{"compound": "tetragonal LiCu₂P₂", "space_group": "I4/mmm", "system": "r2SCAN lattice parameters and atomic positions", "method": "PBEsol + Boltzmann transport with a constant mean free path", "remark": "not checked against measurements", "transverse Lorentz-force magnetoresistance Δρ/ρ (mean over three axes, B × MFP = 100 T nm) [%]": 0.28, "transverse Lorentz-force magnetoresistance Δρ/ρ (mean over three axes, B × MFP = 1000 T nm) [%]": 10, "orbital LMR at B × MFP = 100 T nm (mean of three axes) [%]": 0.15, "orbital LMR at B × MFP = 1000 T nm (mean of three axes) [%]": 7.6}
{"compound": "trigonal Ti₆O", "space_group": "P3̄1m", "system": "r2SCAN lattice parameters and atomic positions", "method": "LAK + Boltzmann transport with a constant mean free path", "remark": "not checked against measurements", "transverse Lorentz-force magnetoresistance Δρ/ρ (mean over three axes, B × MFP = 100 T nm) [%]": 1.2, "transverse Lorentz-force magnetoresistance Δρ/ρ (mean over three axes, B × MFP = 1000 T nm) [%]": 25, "orbital LMR at B × MFP = 100 T nm (mean of three axes) [%]": 0.70, "orbital LMR at B × MFP = 1000 T nm (mean of three axes) [%]": 11}
{"compound": "cubic LiRuIn₂", "space_group": "Fm3̄m", "system": "r2SCAN lattice parameters and atomic positions", "method": "LAK + Boltzmann transport with a constant mean free path", "remark": "not checked against measurements", "transverse Lorentz-force magnetoresistance Δρ/ρ (mean over three axes, B × MFP = 100 T nm) [%]": 0.39, "transverse Lorentz-force magnetoresistance Δρ/ρ (mean over three axes, B × MFP = 1000 T nm) [%]": 16, "orbital LMR at B × MFP = 100 T nm (mean of three axes) [%]": 0.22, "orbital LMR at B × MFP = 1000 T nm (mean of three axes) [%]": 7.6}
{"compound": "orthorhombic Ca₂Pd₂Ge", "space_group": "Fdd2", "system": "r²SCAN geometry, c < a < b setting", "method": "HSE06 + Boltzmann transport with a constant mean free path", "remark": "not checked against measurements", "transverse Lorentz-force magnetoresistance Δρ/ρ (mean over three axes, B × MFP = 100 T nm) [%]": 5.5, "transverse Lorentz-force magnetoresistance Δρ/ρ (mean over three axes, B × MFP = 1000 T nm) [%]": 190, "orbital LMR at B × MFP = 100 T nm (mean of three axes) [%]": 2.0, "orbital LMR at B × MFP = 1000 T nm (mean of three axes) [%]": 22}
{"compound": "monoclinic Sc₃RuC₄", "space_group": "C2/m", "system": "r²SCAN geometry, b < c < a setting", "method": "HSE06 + Boltzmann transport with a constant mean free path", "remark": "not checked against measurements", "transverse Lorentz-force magnetoresistance Δρ/ρ (mean over three axes, B × MFP = 100 T nm) [%]": 2.3, "transverse Lorentz-force magnetoresistance Δρ/ρ (mean over three axes, B × MFP = 1000 T nm) [%]": 61, "orbital LMR at B × MFP = 100 T nm (mean of three axes) [%]": 1.0, "orbital LMR at B × MFP = 1000 T nm (mean of three axes) [%]": 17}
{"compound": "LuZn12", "space_group": "I4/mmm", "system": "r2SCAN structure", "method": "r2SCAN + Boltzmann transport with a constant mean free path", "remark": "not checked against measurements", "transverse Lorentz-force magnetoresistance Δρ/ρ (mean over three axes, B × MFP = 100 T nm) [%]": 3.1, "transverse Lorentz-force magnetoresistance Δρ/ρ (mean over three axes, B × MFP = 1000 T nm) [%]": 74, "orbital LMR at B × MFP = 100 T nm (mean of three axes) [%]": 1.9, "orbital LMR at B × MFP = 1000 T nm (mean of three axes) [%]": 31}
{"compound": "Ta3Ge", "space_group": "I-4", "system": "r2SCAN structure", "method": "HSE06 + Boltzmann transport with a constant mean free path", "remark": "not checked against measurements", "transverse Lorentz-force magnetoresistance Δρ/ρ (mean over three axes, B × MFP = 100 T nm) [%]": 4.5, "transverse Lorentz-force magnetoresistance Δρ/ρ (mean over three axes, B × MFP = 1000 T nm) [%]": 120, "orbital LMR at B × MFP = 100 T nm (mean of three axes) [%]": 1.4, "orbital LMR at B × MFP = 1000 T nm (mean of three axes) [%]": 23}
{"compound": "tetragonal Hf₂Zn", "space_group": "I4/mmm", "system": "r2SCAN lattice parameters and atomic positions", "method": "LAK + Boltzmann transport with a constant mean free path", "remark": "not checked against measurements", "transverse Lorentz-force magnetoresistance Δρ/ρ (mean over three axes, B × MFP = 100 T nm) [%]": 0.72, "transverse Lorentz-force magnetoresistance Δρ/ρ (mean over three axes, B × MFP = 1000 T nm) [%]": 30, "orbital LMR at B × MFP = 100 T nm (mean of three axes) [%]": 0.34, "orbital LMR at B × MFP = 1000 T nm (mean of three axes) [%]": 16}